First-principles data

Ca2Pd6B (Fm-3m) | r²SCAN | electrical resistivity at 300 K 7.9 μΩ-cm
LiPd2Cu2 (R-3m) | r²SCAN | electrical resistivity at 300 K 4.5 μΩ-cm